DFT results

Compound & Space group & System & Theory & Remark & Result \\
\hline
Tl12NFBr8 & P4/m, tetragonal & - & HSE06@PBE & - & theoretical smallest direct gap 1.685 eV \\
SnSi5C2 & Cm, monoclinic & -1.5% equibiaxial strain in (001) & GFN1-xTB (tight binding) & - & volume 16.9 Å³/atom \\
ZrSe2 & P-3m1 & on the lattice of PtSe2 & PBE+D3(BJ) & - & lowest optical phonon at the zone centre (negative if imaginary) 189.5 cm⁻¹ \\
CdZrO2Br2 & P4mm & on the lattice of PbZrO2Br2 & PBE+D3(BJ) & doubtful & hole mass (harmonic mean over directions) 1.685 m_e \\
SnHf3O8 & Pmm2, orthorhombic & - & HSE06@PBE & - & theoretical band gap 4.46 eV \\
SnZr4Hf3 & Pmm2, orthorhombic & +3% strain applied along the [001] axis & GGA-PBE & - & lattice constant a 3.196 Å; lattice constant b 10.13 Å; lattice constant c 5.703 Å; density 9.165 g/cm³; mean distance to the nearest neighbour 3.129 Å; shortest distance from Hf to its first shell of neighbours 3.119 Å \\
SnGeSiO6 & P2, monoclinic & - & mBJ & doubtful & hole mass (harmonic mean over directions) 4.164 m_e \\
NbV2TiO8 & Pm, monoclinic & +2% equibiaxial strain in (010) & GGA-PBEsol & - & net magnetic moment 0.25 μB/atom \\